Calculated properties

Calculations on a (001) thin film of Nb2VC2 (thickness: approx. 11 Å, indexing: ordered cell, substitution: Cr for outermost V) with PBEsol yield a net magnetization of 0.2 μB/atom.

With PBEsol, we obtain for a (010) slab of Tl2Cu2HfS4 [C2/m] (d_slab = 3.7 Å) an electron affinity χ of 4.3 eV.

With r²SCAN, we obtain for Ba2AuCuAs2 [P-6m2] a lattice parameter a of 4.474 angstrom, a unit-cell edge length c of 9.168 angstrom, a ρ_calc of 7.157 g/cm³, an avg. NN distance rNN of 2.868 angstrom and a minimum distance between any two atoms of 2.583 angstrom.

Calculations on CaBi2SnO6 [R3] with HSE12s yield a calculated largest gap near EF of 4.341 eV and a calculated gap between the highest occupied and lowest unoccupied levels of 4.341 eV.

Calculations on Ta at the vanadium position in Nb6VPd [I4/mmm] (1 in every 4 substituted) with mBEEF yield a density of states within about 0.4 eV of the Fermi energy of 0.990 states/eV per atom.

Calculations on a (100) slab of Sc2MoSi2 [P4/mbm] (d_slab = 13.3 Å) with HSE06 (remark: doubtful: it includes the strain energy of another functional's geometry) yield a specific surface energy of 2.4 J/m².

Calculations on the (001) surface of TaNb2Ge6 [C222] (6.7 Å film) with r2SCAN+D3(BJ) yield a density of states within about 0.2 eV of the Fermi energy of 0.870 states/eV per atom.

With LDA, we obtain for a neutral Sc-site vacancy (site 3 of 3) in Sc5BiTe4 [Immm] (supercell of 30 atoms) a density of states within about 0.4 eV of the Fermi energy of 0.670 states/eV per atom.